{"compound": "InAuGeSe2S2", "space_group": "C2", "system": "-0.8% strain applied along the [100] axis", "method": "PBEsol", "electron effective mass [electron masses]": 0.10}
{"compound": "CBr2Se4", "space_group": "Pna21", "system": "+1.5% strain applied along the [010] axis", "method": "r2SCAN+D3(BJ)", "remark": "doubtful: it relaxed to a cell whose proportions differ from the given one's by over 8%", "electron effective mass [electron masses]": 0.53}